Calculated properties

bare Al(111) surface, ordered monolayer of the alkyne C10H18 (R-C≡CH → RCC* + ½ H2, R = octyl), coverage 4.15 molecules nm⁻², 2 per surface cell by optB88-vdW on rev-vdW-DF2 geometries (remark: not checked against measurements; noisy by about 0.05 eV) -> surface work function prior to functionalisation 4.21 eV